Compound; Symmetry; Functional; Formation energy [eV per atom]
BiHgCsF6; P312; DFT (r2SCAN); -2.32